First-principles data

Within BLYP+D3, ordered Na₀.₂₅Li₀.₇₅N₃ (#12) (remark: doubtful: it includes the strain energy of another functional's geometry) is found to have an energy of mixing ΔE_mix (reference states: LiN₃ and NaN₃, both in space group C2/m) of 10.66 meV/atom.

Within PET-MAD-S 1.6 (machine-learned potential), ordered Na₀.₅Li₀.₅N₃ (#10) is found to have an energy of mixing ΔE_mix (reference states: LiN₃ and NaN₃, both in space group C2/m) of 15.05 meV/atom.